Calculated properties

According to RPBE on r2SCAN geometries, the recoil ejection of Cl from the surface of initially bare NiAl(110), then modified (added Cl: 4.3 per nm²) (kick along the outward normal to the Cl atom, which has 1 Cl-Ni and 1 Cl-Al bonds to the surface and is outermost, 0.92 nm² cell at 0 K) (remark: not checked against measurements) has a vertical dissociation energy for removing a neutral chlorine atom at fixed geometry of 3.02 eV.
According to DFT-r2SCAN, wurtzite CdSe (P63mc) with In on 1.39% of the Cd sites (2.4×10²⁰ cm⁻³) (periodic array of neutral dopants, at the undoped r2SCAN+rVV10 lattice, no spin-orbit coupling) (remark: not checked against measurements) has a M$_{rms}$·V$_{cell}$ for dopant scattering of electrons (q = 0.30 Å⁻¹, states 0.56 eV from E$_{c}$) of 220 eV Å³.
According to DFT-r2SCAN, an O atom (bonded to 1 In and 2 Zn; 2.72 Å from the defect) at interstitial H (charge +1; as a hydroxyl; nearest metals Zn at 2.4 Å, Ga at 2.4 Å, Zn at 2.6 Å, In at 2.7 Å and Ga at 3.3 Å) in amorphous indium gallium zinc oxide with an atomic ratio of In:Ga:Zn = 1:1:4 (remark: not checked against measurements; a learned potential made the glass; includes a lasting rearrangement of the glass; without the cell's charged background, about 0.2 eV higher per unit of positive charge; with the core hole its sign may differ) has an initial-state O 1s core-level binding energy shift relative to the O average in the defect-free film of -0.48 eV and an initial-state ΔBE(O 1s) vs. the same atom without the defect of -0.43 eV.
According to HISS, amorphous indium gallium oxide (In:Ga = 1:1 in atomic ratio) with interstitial chlorine (remark: a learned potential made the glass; not checked against measurements; a lower hop is often missed; one hop doesn't show how mobile it is) has a σ over sites of the minimum single-hop migration barrier, Cl at q = -1 of 0.67 eV.
At the r2SCAN+rVV10 level, the reaction Ge-Se + NH3 → Ge-NH2 + H-Se of one molecule with one Ge-Se bond in amorphous GeSe (at one 2.4 Å bond picked as typical, with the attacked Ge bonded to 4 Se, and the leaving Se to 2 Ge at an angle of 98° to the bond, at the transition state) (remark: a learned potential made the glass; a higher saddle may lie on the way) shows a wavenumber of the imaginary mode with the remaining glass immobilised of 477 cm⁻¹, a distance between the attacked Ge and the leaving Se of 3.52 angstrom, a distance between the attacked Ge and the N of the molecule of 1.88 angstrom, a N–H distance (N from the molecule, H the transferred atom) of 1.83 angstrom and a distance between the leaving Se and the transferred H of 1.50 angstrom.
According to r2SCAN+rVV10, a surface Hf atom (bonded to 5 O and F, and to 2 F of the adsorbate; 1.4 Å below the adsorbate-free surface's top heavy atom) beside reacted F2 (split into 2 × F (on Hf)) on fluorine-terminated m-HfO$_{2}$(001) with a bridging F density of 7.6 nm⁻² (coverage = 0.95/nm2) (remark: one of several forms of this termination; the surface is metastable, as it has a lower form; other products may be lower) has a smallest bond length d(Hf–O) of 1.95 angstrom, a d$_{max}$(Hf–O) of 2.30 angstrom, a d(Hf–F) of 2.17 angstrom, a closest Hf–F contact distance to the adsorbate of 2.13 angstrom and a d$_{max}$(Hf–F) to the adsorbate of 2.23 angstrom.
At the r2SCAN+rVV10 level, an unsupported (100) nanosheet comprising 6 cationic layers of antipolar Pbca-Hf$_{0.5}$Zr$_{0.5}$O$_{2}$ (indexed on a 10.0 × 5.2 × 5.1 Å cell, Hf and Zr in alternate planes, with 1 × (3 O replaced by 2 N) on each face per 27 Å² cell) (remark: not checked against measurements) shows an average M–N_4c bond length at the lower-vacuum-level surface of 2.12 angstrom, an average Bader charge of N bonded to 4 cations at the surface with the lower vacuum level of -1.67 e, an average M–O_2c bond length at the lower-vacuum-level surface of 2.02 angstrom, an average Bader charge of O bonded to 2 cations at the surface with the lower vacuum level of -1.30 e, an average M–O_4c bond length at the lower-vacuum-level surface of 2.19 angstrom and an average Bader charge of O bonded to 4 cations at the surface with the lower vacuum level of -1.37 e.
At the r2SCAN+rVV10 level, a free-standing (010) film of 12 cation layers cut from θ (C2/m) Al2O3 (indexed on a 11.8 × 2.9 × 5.6 Å cell, bare) (remark: not checked against measurements) shows a ⟨d$_{bond}$⟩ in cation layer 1 from the surface (both faces averaged) of 1.833 angstrom, a ⟨d$_{bond}$⟩ in cation layer 2 from the surface (both faces averaged) of 1.812 angstrom, a ⟨d$_{bond}$⟩ in cation layer 3 from the surface (both faces averaged) of 1.849 angstrom, a ⟨d$_{bond}$⟩ in cation layer 4 from the surface (both faces averaged) of 1.850 angstrom, a ⟨d$_{bond}$⟩ in cation layer 5 from the surface (both faces averaged) of 1.849 angstrom and a ⟨d$_{bond}$⟩ in cation layer 6 from the surface (both faces averaged) of 1.849 angstrom.
At the DFT-HSE06 level, interstitial C near the interface of nitrided SiO2 on the polar faces of 4H-SiC (0.6 Å into the amorphous SiO2 from interface 2, the C face, (000-1), of 4H-SiC against nitrided SiO2, bonded to 1 N + 1 O + 1 Si at charge +2, bonded to 1 N + 1 O + 2 Si at charge -2) (remark: one site in one model; shallow levels aren't counted; includes a wider rearrangement of the stack) shows a most stable defect charge state at the valence-band edge of 4H-SiC of 0.00 e and a lowest-formation-energy charge state at the 4H-SiC conduction band minimum of -1 e.
At the DFT-r2SCAN level, an O atom (bonded to 2 Ga and 2 Zn; 2.93 Å from the defect) at an O vacancy holding two H (charge 0; as two H on metals; the missing O was bonded to 2 Ga and 1 Zn; nearest metals Zn at 1.7 Å, Ga at 2.3 Å, Ga at 2.3 Å, Zn at 3.4 Å and Ga at 3.4 Å) in amorphous GaZnO_x (Ga/Zn = 1/2) (remark: not checked against measurements; a learned potential made the glass; with the core hole its sign may differ) shows an initial-state O 1s core-level binding energy shift relative to the O average in the defect-free film of 1.07 eV and an initial-state ΔBE(O 1s) vs. the same atom without the defect of 0.26 eV.
According to DFT-HSE06, interstitial Br diffusion in rhombohedral perovskite LAO (path: the lowest for long-range travel, charge -1) (remark: rough, as the host's stress is far from linear; a rival form or path lies close; an unconfirmed saddle; not checked against measurements) has a lowest principal value of the elastic dipole difference, saddle point minus orientation-averaged ground state (positive = expansive) of -3.8 eV, an intermediate principal value of the saddle-point elastic dipole tensor relative to the orientation-averaged ground state (positive = expansive) of 2.6 eV and a largest eigenvalue of ΔP$_{ij}$ = P$_{ij}$(saddle) − ⟨P$_{ij}$(ground state)⟩ averaged over orientations (positive for lattice expansion) of 4.3 eV.
According to binary-encounter-Bethe (BEB) theory on G0W0 levels//ωB97X-D3(BJ), gaseous SiH2(NHMe2) (name: (dimethylamine)dihydridosilicon) (remark: this method missed its lab check) has a total electron-impact ionization cross section at the peak of 13.8 Å².
According to LAK on r2SCAN geometries, a Ga atom (bonded to 4 O; 2.67 Å from the defect) at an O vacancy (charge +2; the missing O was bonded to 2 Ga and 1 Zn; nearest metals Zn at 2.2 Å, Ga at 2.7 Å, Ga at 3.3 Å, Ga at 3.5 Å and Zn at 3.5 Å) in amorphous GaZnO_x (Ga/Zn = 2/1) (remark: such values missed their lab check; a learned potential made the glass) has a ⁷¹Ga QCC (C_Q) of -14.4 MHz.
According to optB88-vdW//rev-vdW-DF2, Co(CH3N(CH3)CH2CHN(CH3)CH3) adsorbed on Co/Si-terminated CoSi2(110) (remark: the same calculation in rev-vdW-DF2 missed its lab check) has an E$_{f}$ (vs. Co(s), CH$_{4}$(g), NH$_{3}$(g), H$_{2}$(g)) of 3.56 eV.
At the DFT-r2SCAN level, an O atom (bonded to 4 Ga; 3.41 Å from the defect) at interstitial H (charge -1; as a hydroxyl; nearest metals Ga at 2.4 Å, Ga at 2.6 Å, Ga at 2.8 Å, Ga at 2.8 Å and Ga at 2.9 Å) in Ga$_{2}$O$_{3}$ with an amorphous structure (remark: such values missed their lab check; a learned potential made the glass; metals trap two of the electrons) shows a C_Q(¹⁷O) of 2.24 MHz and an asymmetry parameter of the nuclear quadrupole interaction of 0.35.
According to r2SCAN+rVV10//rev-vdW-DF2, the reaction N2H4* + I* → NH2NH* + HI* on Mo(110) precovered with 5.3 I per nm² (1.12 nm² cell) (remark: the same calculation in rev-vdW-DF2 missed its lab check on clean surfaces' barriers; the barrier may be too high, as the path starts above the reactants' lowest state) has a reverse activation barrier from the separately adsorbed products of 1.01 eV and a transition-state energy relative to that on the clean surface, both referenced to the gas phase of 1.05 eV.